First-principles data

Task: estimate the PBE0-D3(BJ)//ωB97X-D3(BJ) result for the gas-phase dissociative ionization e⁻ + HfF2(NMe2)2 → HfF(NMe2)2 + F⁺ + 2 e⁻ (remark: not checked against measurements).
Answer: thermochemical threshold energy at 0 K 24.21 eV

Q: What does B2GP-PLYP-D3(BJ)//ωB97X-D3(BJ) give for neutral loss of PH3 on electron ionization of gaseous HfF4(PH3) (products: HfF4⁺ + PH3 + 2 e⁻) (remark: not checked against measurements)?
A: The thermochemical threshold energy at 0 K is 14.76 eV.